Simulation summary

Q: What does HSE06@PBE give for a 2D form of CdCl₂ (space group R3̄m, #166) (1-layer-thick film)?
A: The electron affinity is 3.59 eV.

Q: What does HSEsol give for the (001) face of B1 MgTe (11.9 Å thick film)?
A: The electron affinity is 4.16 eV.

Task: estimate the HSE06@PBE result for the (100) face of CaLi₂GeO₄ (space group I4̄2m, #121) (10.3 Å thick film).
Answer: electron affinity 3.03 eV

Q: What does PBE give for the (11-20) surface of ZnSnPAs (space group R3m) (4.1 Å film)?
A: The electron affinity is 4.18 eV.

Task: estimate the HSE06+D3(BJ) result for the (110) surface of rock-salt LiCl (space group Fm-3m) (7.2 Å film).
Answer: electron affinity 1.37 eV

Q: What does PBE give for the (010) face of Sr₂Si (space group Pnma, #62) (10.2 Å thick film)?
A: The electron affinity is 2.45 eV.

Task: estimate the PBE+D3(BJ) result for a 2D form of Sb₂SeTe₂ (space group Pm, #6) (1-layer-thick film) (remark: doubtful).
Answer: electron affinity 4.41 eV

Q: What does HSE03 give for the (010) face of Al₄AsSb₃ (space group Cm, #8) (8.6 Å thick film)?
A: The electron affinity is 4.09 eV.

Q: What does PBEsol give for the (001) face of cubic CsO₄Cl (space group F4̄3m, #216) (4.0 Å thick film)?
A: The electron affinity is 0.89 eV.

Task: estimate the revPBE+D3(BJ) result for the (112̄0) face of BiNaS₂ (space group R3̄m, #166) (4.1 Å thick film).
Answer: electron affinity 2.41 eV

Task: estimate the HSE06@PBE result for the (110) face of ZrSiO₄ (space group I4₁/amd, #141) (9.3 Å thick film).
Answer: electron affinity 2.55 eV

Q: What does HSE06@PBE give for a sheet of SnBiSbTe4?
A: The electron affinity is 4.25 eV.

Q: What does PBE+D3(BJ) give for a 2D form of PtSnTiSe₆ (space group Cm, #8) (3-layer stack)?
A: The electron affinity is 4.89 eV.

Task: estimate the PBEsol result for the (100) face of InScYN₃ (space group C2/m, #12) (9.8 Å thick film).
Answer: electron affinity 2.51 eV

Task: estimate the HSE06@PBE result for the (100) surface of In2GaP3 (space group Imm2) (8.0 Å film).
Answer: electron affinity 3.70 eV

Q: What does PBEsol give for the (001) face of Ge-III (5.4 Å slab, dangling bonds saturated with H)?
A: The electron affinity is 3.45 eV.

Task: estimate the HSE06@PBE result for the (001) surface of Ba2HfO4 (space group I4/mmm) (13.6 Å film).
Answer: electron affinity 0.83 eV

Task: estimate the HSE06@PBE result for the (110) face of zinc-blende SnC (3.6 Å slab, dangling bonds saturated with H).
Answer: electron affinity 1.74 eV

Task: estimate the PBEsol result for a sheet of LiSbSe2 (under +1% of biaxial strain in its plane).
Answer: electron affinity 4.62 eV

Task: estimate the PBE result for the (001) face of argutite (GeO₂) (7.3 Å thick film).
Answer: electron affinity 6.60 eV

Q: What does HSE06 give for the (100) face of TiBrCl (space group P4/nmm, #129) (4.6 Å thick film)?
A: The electron affinity is 2.44 eV.

In the lab, Ta2O5 (phase not stated) shows an electron affinity of 3.3 eV.
Q: What does rev-vdW-DF2 give for the (010) face of Ta₂O₅ (space group Pmmn, #59) (6.5 Å thick film)?
A: The electron affinity is 3.85 eV.

Task: estimate the LAK result for the (11-20) surface of Y2ScAlO6 (space group P-6m2) (5.3 Å film).
Answer: electron affinity 1.78 eV

Task: estimate the LDA result for the (100) face of ZnYAsO (space group P4/nmm, #129) (4.0 Å thick film).
Answer: electron affinity 3.52 eV

Q: What does WC give for the (100) face of TiHfO₄ (space group C2/m, #12) (15.2 Å thick film)?
A: The electron affinity is 3.57 eV.

Task: estimate the r2SCAN result for the (010) surface of YSc2N3 (space group Immm) (6.9 Å film).
Answer: electron affinity 2.88 eV

Q: What does HSE06+D3(BJ) give for a 2D form of GeSSe (space group P3m1, #156) (2-layer stack) (remark: doubtful: the step to a band edge, which was taken from another method's bands, may not hold here)?
A: The electron affinity is 5.36 eV.

Q: What does PBE give for the (112̄0) face of ZnHgSe₂ (space group P3m1, #156) (6.2 Å thick film)?
A: The electron affinity is 3.89 eV.

As measured, the (110) surface of InAs (F-43m) has an electron affinity of 4.9 eV (single crystal, (110) face, photoelectric threshold minus gap).
Q: What does RPBE give for the (110) face of zinc-blende InAs (space group F4̄3m, #216) (6.6 Å thick film)?
A: The electron affinity is 4.21 eV.

Q: What does PBE give for the (110) surface of half-Heusler LiCdAs (space group F-43m) (6.7 Å film)?
A: The electron affinity is 3.77 eV.

Task: estimate the PBEsol result for the (110) surface of HfZrO4 (space group I41/a) (5.4 Å film).
Answer: electron affinity 2.44 eV

Q: What does PBE give for the (11-20) surface of CdInAlO4 (space group R3m) (6.7 Å film)?
A: The electron affinity is 4.82 eV.